Calculated properties

Crystal; Space group; Theory; Remark; Energy of mixing from Ba2AuSb and Ba2AuAs in the Fm-3m structure [meV/atom]
Ba6Au3Sb2As; Immm; DFT-LDA; doubtful: it includes the strain energy of another functional's geometry; -0.877